According to rev-vdW-DF2, the H in-diffusion saddle point at the (111)-oriented Mo surface (the most weakly bound atom of an adsorbed layer of 9.7 H atoms/nm² (5 per cell), with the others left on the surface, between its most stable site up to 2.15 Å deep and that 2.15 to 4.3 Å deep) has a signed vertical distance of H above the clean slab's top atoms of -4.61 angstrom, a shortest d(H–Mo) of 1.77 angstrom, a minimum separation between this H and the remaining H adatoms of 5.20 angstrom and a net charge on hydrogen (Bader partitioning) of -0.48 e.